DFT results

NaGaGeSe4 (I-4) by DFT (r2SCAN) -> directionally averaged hole effective mass (harmonic mean) 0.768 m₀, maximum zone-centre vibrational frequency of the computational cell 283.6 cm^-1
Cd₃MgSTe₃ (Pm) by DFT (PBEsol) -> directionally averaged hole effective mass (harmonic mean) 0.216 m₀, Voigt–Reuss–Hill shear modulus 14.04 GPa, isotropic Young's modulus in the Voigt–Reuss–Hill (VRH) scheme 37.96 GPa, maximum zone-centre vibrational frequency of the computational cell 308.7 cm^-1, νH 0.352, aggregate compressional wave velocity VP 3.455 km s⁻¹
Al₄STe₃ (Cm) by HSE06+D3(BJ) -> directionally averaged hole effective mass (harmonic mean) 0.396 m₀, Voigt–Reuss–Hill shear modulus 18.92 GPa, isotropic Young's modulus in the Voigt–Reuss–Hill (VRH) scheme 47.11 GPa, maximum zone-centre vibrational frequency of the computational cell 470.1 cm^-1, AlTe–AlS mixing energy (P3̄m1 endmembers as reference) 41.69 meV atom⁻¹, νH 0.245
B₂CaGeO₆ (R3̄) by DFT (PBEsol) (remark: doubtful) -> directionally averaged hole effective mass (harmonic mean) 2.979 m₀